Simulation summary

DFT-PBE predicts that the (110) surface plane of tetragonal NiCu5 in P4/mmm (film thickness 5.3 Å) (remark: doubtful) has a density of electronic states g(E) within roughly 0.2 eV on either side of the Fermi level of 0.565 states/eV per atom.
DFT-PBEsol predicts that the (11-20) surface of MoSiC2 in R3m (6.2 Å film) (remark: doubtful) has a density of electronic states g(E) within roughly 0.2 eV on either side of the Fermi level of 0.328 states/eV per atom.
DFT-r2SCAN predicts that the (111) surface plane of Cu3Au-type VPt3 (film thickness 13.6 Å) has a density of electronic states g(E) within roughly 0.2 eV on either side of the Fermi level of 0.995 states/eV per atom, a degree of spin polarisation around EF of 46.35 % and a highest spin magnetic moment among all atomic sites of 1.837 μB.
DFT-PBEsol predicts that the (110) surface plane of tetragonal molybdenum mononitride in I4/mmm (film thickness 4.0 Å) has a density of electronic states g(E) within roughly 0.2 eV on either side of the Fermi level of 0.415 states/eV per atom.
DFT-PBE predicts that the (010) surface plane of orthorhombic LiZrNbCu in Pmm2 (film thickness 19.5 Å) has a density of electronic states g(E) within roughly 0.2 eV on either side of the Fermi level of 0.912 states/eV per atom.
DFT-PBE gives hexagonal AgMg3 in P63/mmc a density of electronic states g(E) within roughly 0.2 eV on either side of the Fermi level of 0.324 states/eV per atom.
PW91 predicts that the (110) surface plane of orthorhombic TiMoSi4 in F222 (film thickness 8.2 Å) has a density of electronic states g(E) within roughly 0.2 eV on either side of the Fermi level of 0.515 states/eV per atom.
DFT-PBE predicts that monoclinic IrCo4 in C2/m has a density of electronic states g(E) within roughly 0.2 eV on either side of the Fermi level of 1.407 states/eV per atom, a degree of spin polarisation around EF of -39.71 % and a highest spin magnetic moment among all atomic sites of 1.714 μB.
DFT-PBE predicts that a film, in (100) orientation, of zirconium trialuminide (roughly 8 Å in thickness, outermost Al sites occupied by Ag) has a density of electronic states g(E) within roughly 0.2 eV on either side of the Fermi level of 0.735 states/eV per atom.
DFT-PBEsol predicts that the (101) surface plane of tetragonal RbAu4In2 in I4/mcm (film thickness 6.0 Å) has a density of electronic states g(E) within roughly 0.2 eV on either side of the Fermi level of 0.350 states/eV per atom.
DFT (LDA) predicts that a film, in (001) orientation, of ZrPt (roughly 8 Å in thickness, outermost Pt sites occupied by Si) has a density of electronic states g(E) within roughly 0.2 eV on either side of the Fermi level of 0.893 states/eV per atom.
PW91 predicts that the (10-10) surface of LiAg in P63/mmc (7.6 Å film) has a density of electronic states g(E) within roughly 0.2 eV on either side of the Fermi level of 0.296 states/eV per atom.
DFT-PBEsol predicts that a film, in (010) orientation, of Sc2Pt3Si2 (roughly 9 Å in thickness, outermost Sc sites occupied by Zr) has a density of electronic states g(E) within roughly 0.2 eV on either side of the Fermi level of 0.371 states/eV per atom.
DFT-r2SCAN predicts that 6R-tantalum diselenide in R3m has a density of electronic states g(E) within roughly 0.2 eV on either side of the Fermi level of 0.570 states/eV per atom.
DFT-PBE predicts that the (110) surface of HfZrN2 in P4/mmm (4.6 Å film) has a density of electronic states g(E) within roughly 0.2 eV on either side of the Fermi level of 0.512 states/eV per atom.
DFT (LDA) gives a freestanding sheet of rhombohedral ScSbSeTe2 in R3m (3 layers thick) (remark: doubtful) a density of electronic states g(E) within roughly 0.2 eV on either side of the Fermi level of 0.193 states/eV per atom.